Within r²SCAN, Ru3Zn (#187) is found to have a bare plasma frequency ωpl of 5.86 eV, a root-mean-square Fermi velocity of 5.96 ×10⁵ m/s, a ρ0λ product of 8.80 ×10⁻¹⁶ Ω m², a smallest principal plasma frequency of 3.42 eV, a maximum Drude plasma frequency of 6.76 eV and a ρλ along the most favorable axis of 6.75 ×10⁻¹⁶ Ω m².
Mo2SbSe2 (P21/m) was studied in r²SCAN, where its ε1 at 633 nm equals 15 and its imaginary dielectric function ε2(633 nm) equals 11.